First-principles data

interfacial O vacancy in La-doped HfO2/SiO2 on Si(001), 1.0 Å into the amorphous HfO2 from interface 2, the first interface of SiO2 with HfO2, total charge +1, reaction: H in the O vacancy → the vacancy + H on a nearby anion / HISS (remark: one path at one site in one model; an end point may not be fully relaxed; may include a change elsewhere in the stack; the path dips below its start; not checked against measurements) / forward activation energy 1.48 eV / reaction energy 0.74 eV
unsaturated bond on a Si atom bonded to three C atoms, close to the interface of SiO2 on 4H-SiC(11-20), 0.8 Å into the 4H-SiC from interface 1, total charge +1, reaction: Si-H + H in a bond of the channel → bare Si + H2 / HSE06 (remark: one path at one site in one model; the bonds that change differ from those named; the H2 is bound to the site; may include a change elsewhere in the stack; this method missed its lab check) / forward activation energy 1.07 eV / reverse barrier 0.84 eV / reaction energy 0.23 eV
a Ga dangling bond (backed by two As and one O) near the interface of Al2O3 on cation-terminated In0.5Ga0.5As(001), 0.5 Å into the In0.5Ga0.5As from interface 1, the upper cation-terminated (001) face of In0.5Ga0.5As against Al2O3, total charge 0, reaction: Ga-H + H2O → Ga-OH + H2 / HSE06 (remark: one path at one site in one model; not checked against measurements) / forward activation energy 1.19 eV
trivalent Si center back-bonded to two Si atoms and one O atom near the Si(001)/HfO2 interface, 0.4 Å into the Si from interface 1, the upper (001) face of Si against HfO2, total charge 0, reaction: Si-H + NH3 → Si-NH2 + H2 / RPBE (remark: one path at one site in one model; not checked against measurements) / forward activation energy 1.30 eV
SiO2 layer on Si(001) (model no. 3), Si dangling bond (backed by three Si, a centre of the Pb family) near the interface, 0.9 Å into the Si from interface 1, total charge 0, reaction: Si-F → bare Si + F in a nearby bond / HSE06 (remark: one path at one site in one model; more than one step, with one saddle converged; a lower spin state wasn't relaxed; not checked against measurements) / forward activation energy 3.10 eV / reverse barrier 1.32 eV
Ge dangling bond back-bonded to three Ge atoms near the HfO2/Ge(001) interface, 0.7 Å into the Ge from interface 2, the lower (001) face of Ge against HfO2, total charge 0, reaction: Ge-H + H′2 → Ge-H′ + HH′ / r2SCAN (remark: one path at one site in one model; an end point may not be fully relaxed; more than one step, with one saddle converged; the path dips below its start; not checked against measurements) / forward activation energy 1.19 eV
N DB with two Si back bonds near the Si3N4/Al0.25Ga0.75N interfaces on the polar faces, 2.4 Å into the amorphous Si3N4 from interface 2, the N face, (000-1), of Al0.25Ga0.75N against Si3N4, total charge 0, reaction: N-H + H′2 → N-H′ + HH′ / HISS (remark: one path at one site in one model; an end point may not be fully relaxed; more than one step, with one saddle converged; not checked against measurements) / forward activation energy 1.24 eV
Si dangling bond back-bonded to two O atoms and one Si atom near the SiO2/Si0.75Ge0.25(110) interface (Si0.75Ge0.25 strained to Si), 1.4 Å into the amorphous SiO2 from interface 1, total charge 0, reaction: Si• + H2S → Si-SH + H / LC-ωPBE (remark: one path at one site in one model; the bonds that change differ from those named; the released atom ends up bonded, not free; an end point may not be fully relaxed; more than one step, with one saddle converged; the path dips below its start; not checked against measurements) / forward activation energy 0.36 eV
regular Al–O bond, near-interface, Al2SiO5 on GaN(0001), 1.4 Å into the amorphous Al2SiO5 from interface 1, the Ga face, (0001), of GaN against Al2SiO5, total charge 0, reaction: among the atoms of Al-O + HF, a step that breaks O-H, O-Al, O-Al, Al-F, Al-O and Al-F and forms O-H, Al-O, Al-F and Al-O / r2SCAN+rVV10 (remark: one path at one site in one model; a more direct path may be much lower; an end point may not be fully relaxed; more than one step, with one saddle converged; not checked against measurements) / forward activation energy 1.01 eV